DFT results

Re(10-10) contact to ML PtSe2 / r2SCAN+rVV10 (remark: the sheet didn't stay whole) / rigid work of separation 4.19 J m⁻² / vertical separation d_z at the interface 1.80 angstrom / contact work function 4.82 eV / vacuum level (VL) shift due to the added sheet 0.459 eV
fcc Rh(111) on top of trigonal AlPO4(0001) / r2SCAN+rVV10 / minimum distance across the interface d_min 2.08 angstrom / interface dipole (ID) -0.534 eV
P-3m1 SnSe2(0001) on F-43m AlAs(111)A / r2SCAN+rVV10 with HSE06 band edges / valence band offset of the film with respect to the substrate -0.101 eV / conduction band offset of the film with respect to the substrate -0.812 eV
Lu/ZnSe(110) interface / DFT-r2SCAN / interface energy E_int -2.43 J m⁻²
wurtz-stannite Cu2ZnSiS4(010) on top of rhombohedral RbTbSe2(0001) / r2SCAN+rVV10 / work of separation 0.195 J m⁻² / minimum distance across the interface d_min 3.36 angstrom / interface dipole (ID) 1.29 eV
rhombohedral HfO12Rb2Te3 (space group R-3m, #166) / DFT-r2SCAN / strain ε of the best symmetry-retaining coincidence lattice with Si(111) 6.6 % / in-plane strain for the best simple symmetry-conserving match to the silicon (111) substrate 6.6 % / ε_misfit on Si(111) (best simple lattice match) 6.6 %
Ga0.0625Al0.9375N/GaN heterostructure on a (0001) AlN substrate / HSE06 + spin-orbit coupling (remark: this method failed a lab check: barrier for holes) / valence band offset of the first layer with respect to the second layer -0.862 eV
Ir(001)/PbWO4(001) interface / r2SCAN+rVV10 with HSE06 band edges / Schottky barrier height for electrons 1.88 eV
trigonal PtSe2(0001) on top of orthorhombic AlGaN2(110) [wurtzite (10-10)] / r2SCAN+rVV10 (remark: this method failed a lab check: work of separation) / work of separation 0.560 J m⁻²
tetragonal Ni3P(110) on a monoclinic Zn2V2O7(021) substrate / r2SCAN+rVV10 with HSE06 band edges (remark: this method failed a lab check: a barrier's change between two metals on one substrate) / Schottky barrier height for electrons 0.314 eV / Schottky barrier height for holes 3.14 eV
monoclinic Cu2GeS3(010) on cubic GeTe(110) / r2SCAN+rVV10 with HSE06 band edges / valence band offset of the film with respect to the substrate -0.995 eV / conduction band offset of the film with respect to the substrate -0.0467 eV
R-3 CrGeTe3(0001) on P-3m1 ZrSe2(0001) / r2SCAN+rVV10 with HSE06 band edges / valence band offset of the film with respect to the substrate 0.318 eV
cubic AgBr(100) on top of TiO2(100) (P4_2/mnm) / r2SCAN+rVV10 / work of separation 0.328 J m⁻² / minimum distance across the interface d_min 2.62 angstrom / interface dipole (ID) 0.000574 eV
orthorhombic KNbO3(010) on monoclinic In6S7(100) / r2SCAN+rVV10 with HSE06 band edges / valence band offset of the film with respect to the substrate -2.80 eV / conduction band offset of the film with respect to the substrate -0.211 eV
AlSb0.1875As0.8125/Al0.4375In0.5625As heterostructure on a (001) InP substrate / HSE06 + spin-orbit coupling / conduction band offset of the second layer with respect to the first layer -0.223 eV / valence band offset of the first layer with respect to the second layer 0.0247 eV / calculated band gap of the first layer 1.49 eV / calculated band gap of the second layer 1.29 eV
GaAs0.9375P0.0625/Al0.1875Ga0.8125As0.125P0.875 on GaAs(001) / HSE06 + spin-orbit coupling / conduction band offset of the second layer with respect to the first layer 0.00777 eV / valence band offset of the first layer with respect to the second layer 0.331 eV / calculated band gap of the first layer 1.35 eV / calculated band gap of the second layer 1.69 eV
Au(111)/YVO4(110) interface / r2SCAN+rVV10 with HSE06 band edges / Schottky barrier height for electrons 0.741 eV
bilayer ZrCl2 / r2SCAN+rVV10 / work of separation 0.252 J m⁻² / shear stiffness K_s 13.2 GPa/nm / interlayer gap between outermost atomic planes 3.05 angstrom
rhombohedral NdAlO3(0001) on rhombohedral Al2O3(01-12) / r2SCAN+rVV10 with HSE06 band edges (remark: 4f levels left out) / valence band offset of the film with respect to the substrate -0.850 eV / conduction band offset of the film with respect to the substrate -3.37 eV
PbFCl-type BaHCl(001) on top of zinc-blende ZnTe(100) / r2SCAN+rVV10 / work of separation 0.450 J m⁻² / minimum distance across the interface d_min 2.58 angstrom / interface dipole (ID) -0.426 eV
P63/mcm Y5Si3(10-10) on P4/nmm LaCuOSe(100) / r2SCAN+rVV10 (remark: this method failed a lab check: work of separation) / work of separation 1.91 J m⁻²
δ-NbN(100) on top of tetragonal ScVO4(110) / r2SCAN+rVV10 / minimum distance across the interface d_min 1.87 angstrom / interface dipole (ID) -2.00 eV
hexagonal Ta2GaC(0001) on top of cubic TaN(100) / r2SCAN+rVV10 / work of separation 3.88 J m⁻² / minimum distance across the interface d_min 2.19 angstrom / CPD 2.04 eV
Al host with Co solute at T = 550 K / DFT-r2SCAN / Gibbs energy of GB segregation -0.699 eV / segregation energy at the most favorable site -1.09 eV / ΔV per solute atom -11.0 Å³
In0.9375Al0.0625As0.875Sb0.125/In0.5625Al0.3125Ga0.125As0.75Sb0.25 heterostructure on a (001) GaSb substrate / HSE06 + spin-orbit coupling / conduction band offset of the second layer with respect to the first layer 0.402 eV / valence band offset of the first layer with respect to the second layer -0.0193 eV / calculated band gap of the first layer 0.250 eV / calculated band gap of the second layer 0.633 eV
cubic TiN(100) on top of rhombohedral Sb2TeSe2(0001) / r2SCAN+rVV10 (remark: this method failed a lab check: work of separation) / work of separation 0.584 J m⁻²
fcc Au(110) on top of cubic CuI(110) / r2SCAN+rVV10 / minimum distance across the interface d_min 2.54 angstrom / interface dipole (ID) 0.0289 eV
cubic ScS(100) on top of cubic Bi2Sn2O7(110) / r2SCAN+rVV10 (remark: this method failed a lab check: work of separation) / work of separation 1.22 J m⁻²
half-Heusler LiZnP(110) on top of cubic InP(110) / r2SCAN+rVV10 / work of separation 1.53 J m⁻² / minimum distance across the interface d_min 2.40 angstrom / interface dipole (ID) -0.601 eV
I4/mmm SnF4(001) on Pbam PbZrO3(001) / r2SCAN+rVV10 / work of separation 0.604 J m⁻² / minimum distance across the interface d_min 2.29 angstrom / interface dipole (ID) 1.95 eV
rhombohedral Ba3As2O8(01-12) on top of cubic BaO(100) / r2SCAN+rVV10 / work of separation 0.602 J m⁻² / minimum distance across the interface d_min 2.47 angstrom / interface dipole (ID) 0.393 eV
tetragonal AlCoMn (space group I4mm, #107), double counting: fixed, kelvin: 600 / r2SCAN+DMFT at 600 K with a fixed double counting / proportion of states on the magnetic ions at the poorer edge of the DMFT band gap, defined as 0 if the gap is absent or set by a broad band 0.00 %